{"compound": "Sn3SeTe2", "space_group": "P-3m1", "system": "(11-20) surface, 8.7 Å film", "method": "revTPSS", "ionisation energy [eV]": 4.57}
{"compound": "In2STe2", "space_group": "Imm2", "system": "(100) surface, 6.5 Å film", "method": "HSE", "ionisation energy [eV]": 6.17}
{"compound": "Br6 Cr1 Li1 Rb2(10-10) slab", "space_group": "P-3m1, No. 164", "system": "12.6 Å film", "method": "r²SCAN", "ionisation energy [eV]": 6.01}
{"compound": "Ag1 B1 S2", "system": "slab model of the (001) surface, about 9 Å thick (on the ordered crystal's own axes), with O for the outermost S", "method": "HSE", "ionisation energy [eV]": 6.91}
{"compound": "In2 Sb4 Se4 Te5", "space_group": "Cm, No. 8", "system": "atomically thin sheet, 2 layers", "method": "rVV10", "remark": "doubtful", "ionisation energy [eV]": 5.23}
{"compound": "KCrO2", "space_group": "P63/mmc", "system": "(11-20) surface, 6.1 Å film", "method": "HSEsol", "remark": "not the ground state", "ionisation energy [eV]": 2.87}
{"compound": "In8 S2 Se5 Te1", "system": "point defect Se_S^{0} (site 2 of 2) in a sheet, 32-atom cell", "method": "r²SCAN", "remark": "doubtful", "ionisation energy [eV]": 6.07}
{"compound": "Ga2 Ge1 Se1(110) slab", "space_group": "I-42d, No. 122", "system": "4.0 Å film", "method": "HSE", "ionisation energy [eV]": 5.54}
{"compound": "Hf2 S3 Se1", "system": "atomically thin sheet", "method": "HSEsol", "ionisation energy [eV]": 6.69}
{"compound": "Br3 K2 Tl1(001) slab", "space_group": "Immm, No. 71", "system": "20.9 Å film", "method": "DFT-LDA", "ionisation energy [eV]": 5.23}
{"compound": "Ga1 In1 S1 Se1(100) slab", "space_group": "Pmn2_1, No. 31", "system": "9.7 Å film", "method": "r²SCAN", "ionisation energy [eV]": 5.69}
{"compound": "Mg1 Sb2 Sr2(100) slab", "space_group": "Cmc2_1, No. 36", "system": "7.1 Å film", "method": "GGA-PBEsol", "ionisation energy [eV]": 3.77}
{"compound": "Hg2SeTe", "space_group": "P-4m2", "system": "(100) surface, 15.7 Å film", "method": "HSE", "ionisation energy [eV]": 5.36}
{"compound": "ZnAlPS", "space_group": "R3m", "system": "(11-20) surface, 9.6 Å film", "method": "DFT-LDA", "ionisation energy [eV]": 6.00}
{"compound": "CdSnO3", "space_group": "Pnma", "system": "(100) surface, 11.2 Å film", "method": "r²SCAN", "ionisation energy [eV]": 6.65}
{"compound": "Bi1 K1 Se1 Te1(11-20) slab", "space_group": "R3m, No. 160", "system": "4.4 Å film", "method": "r²SCAN", "ionisation energy [eV]": 4.63}
{"compound": "Ag1 In1 Te2(010) slab", "space_group": "Pna2_1, No. 33", "system": "13.6 Å film", "method": "r²SCAN", "ionisation energy [eV]": 5.31}
{"compound": "Mg2 N3 Ta1", "system": "slab model of the (100) surface, about 10 Å thick ({11-20} on the underlying hexagonal axes), with Zn for the outermost Mg", "method": "TM", "ionisation energy [eV]": 5.88}
{"compound": "chalcopyrite CuGaTe2", "space_group": "I-42d", "system": "(110) surface, 8.5 Å film", "method": "r²SCAN", "ionisation energy [eV]": 4.88}
{"compound": "Cd3 S3 Te2 Zn2(010) slab", "space_group": "Cm, No. 8", "system": "6.3 Å film", "method": "GGA-PBEsol", "ionisation energy [eV]": 5.60}
{"compound": "Mn3 Na1 O6(010) slab", "space_group": "C2/m, No. 12", "system": "4.2 Å film", "method": "r²SCAN+rVV10", "ionisation energy [eV]": 5.64}
{"compound": "Ge1 S2 Se2 Sn1", "space_group": "P2_1/m, No. 11", "system": "atomically thin sheet, 1 layer", "method": "r²SCAN", "remark": "doubtful", "ionisation energy [eV]": 6.45}
{"compound": "Co1 F6 Os1(11-20) slab", "space_group": "R-3, No. 148", "system": "13.0 Å film", "method": "r²SCAN", "ionisation energy [eV]": 6.68}
{"compound": "In5AsSb4", "space_group": "Imm2", "system": "(100) surface, 9.1 Å film", "method": "HSE", "ionisation energy [eV]": 4.99}
{"compound": "Ca3 Se4 Sn1", "system": "slab model of the (110) surface, about 12 Å thick ({100} on the underlying cubic axes), with Zn for the outermost Ca", "method": "r²SCAN", "ionisation energy [eV]": 5.38}
{"compound": "B1 In1 Sb2(11-20) slab", "space_group": "P3m1, No. 156", "system": "4.0 Å film", "method": "HSE", "remark": "doubtful: this k-mesh is coarse for a metal", "ionisation energy [eV]": 5.30}
{"compound": "K1 N1 O2(010) slab", "space_group": "P2_1/c, No. 14", "system": "4.8 Å film", "method": "GGA-PBEsol", "ionisation energy [eV]": 5.23}
{"compound": "CdCl2-type CdBr2", "space_group": "R-3m", "system": "sheet, 3 layers", "method": "r²SCAN+D3(BJ)", "ionisation energy [eV]": 7.58}
{"compound": "ZrSnO4", "space_group": "C2/c", "system": "(110) surface, 9.2 Å film", "method": "r²SCAN+rVV10", "ionisation energy [eV]": 6.35}
{"compound": "Cs1 O3(001) slab", "space_group": "P2_1/c, No. 14", "system": "3.9 Å film", "method": "TASK", "remark": "doubtful: the cells may differ in a second way, such as a distortion that only some of them made, so their differences needn't come from the stated change", "ionisation energy [eV]": 3.71}
{"compound": "BaThSb2", "space_group": "R-3m", "system": "(11-20) surface, 4.6 Å film", "method": "r²SCAN+SOC", "ionisation energy [eV]": 4.11}
{"compound": "Ag1 Al1 S2(010) slab", "space_group": "Pna2_1, No. 33", "system": "3.9 Å film", "method": "mBEEF", "ionisation energy [eV]": 6.65}